Computed values

| Formula | Symmetry | System | Method | Remark | Result |
|---|---|---|---|---|---|
| Ag2WSe4 | I-42m | - | rVV10 | - | elastic constant C13 15.28 GPa; elastic constant C33 26.50 GPa; elastic constant C44 12.55 GPa; isotropic Poisson ratio (VRH) 0.272 |
| ZnPt4Mg3 | #139 | - | PET-OMAD-S (machine-learned potential) | without LO-TO splitting | top zone-centre optical mode 335 cm⁻¹ |
| Ba2ZnCu | P4/mmm | - | HSE06 | - | density of electronic states g(E) within roughly 0.2 eV on either side of the Fermi level 0.954 states/eV per atom |
| Ni2MoW | #6 | - | rSCAN | - | density of electronic states g(E) within roughly 0.2 eV on either side of the Fermi level 0.856 states/eV per atom |
| BiAlGaSb | #9 | +3% shear strain between [001] and [010] | r2SCAN | without LO-TO splitting | top zone-centre optical mode 310 cm⁻¹ |
| LiCsSeO4 | #216 | - | r2SCAN | - | average volume per atom 19.3 A^3/atom |
| HfZr3V4Ge4 | I4mm | - | HSE12 | - | calculated band gap 0.00 eV |
| ZnLi4N2 | #166 | - | r2SCAN | - | average volume per atom 10.2 A^3/atom |